First-principles data

crystal & case & functional & remark & minimum Ti-W internuclear distance [Å] & smallest distance between two Ti atoms [Å] & Bader charge on the titanium solute [e] & normal expansion relative to the clean grain boundary [Å] \\
\hline
Ti at the Σ5 (310)[001] symmetric tilt grain boundary in bcc W & substituting for W, 6.3 solute atoms per nm² & r2SCAN & the solute's site lies off the boundary plane & 2.56 & 3.17 & 1.18 & -0.04 \\